First-principles data

Within HSE06 hybrid DFT, Sb<sub>2</sub>Se<sub>2</sub>S in R3m, #160 (remark: doubtful: it includes the strain energy of another functional's geometry) is found to have a formation energy of -0.2 eV/atom. CaLaNi4Ge4 in P4/mmm was studied in HSE06 hybrid DFT, where its formation energy equals -0.6 eV/atom. Within rVV10, Hf4VS8Te2 in P3m1 is found to have a formation energy of -1.4 eV/atom. Ti2NiLi5 in I4/mmm was studied in r2SCAN meta-GGA, where its formation energy equals 0.3 eV/atom. Sn<sub>2</sub>Re<sub>2</sub>Se<sub>5</sub>Te<sub>3</sub> in P3m1, #156 was studied in PET-OMat-S (machine-learned potential) (remark: doubtful: it includes the strain energy of another functional's geometry), where its formation energy equals 0.0 eV/atom. Within MACE-MPA-0 (machine-learned potential), Mg<sub>3</sub>MoN<sub>4</sub> in C2/m, #12 is found to have a formation energy of -0.8 eV/atom. RbNa<sub>2</sub>P in R3m, #160 was studied in DFT-LDA (remark: doubtful: it includes the strain energy of another functional's geometry), where its formation energy equals -0.3 eV/atom. Within HSE06 hybrid DFT, PdAuSb<sub>4</sub> in P4/mmm, #123 (remark: doubtful: it includes the strain energy of another functional's geometry) is found to have a formation energy of -0.1 eV/atom. Within DFT (PBEsol), GaAl<sub>4</sub>N<sub>5</sub> in Imm2, #44 is found to have a formation energy of -1.3 eV/atom. La<sub>3</sub>Mg<sub>4</sub>Lu in P4/mmm, #123 was studied in HSE06 hybrid DFT, where its formation energy equals -0.1 eV/atom. Within rVV10, Hf<sub>4</sub>Se<sub>7</sub>Te in P3m1, #156 is found to have a formation energy of -1.2 eV/atom. Within MACE-MPA-0 (machine-learned potential), Fe<sub>4</sub>Co<sub>5</sub> in I4/mmm, #139 is found to have a formation energy of 0.0 eV/atom.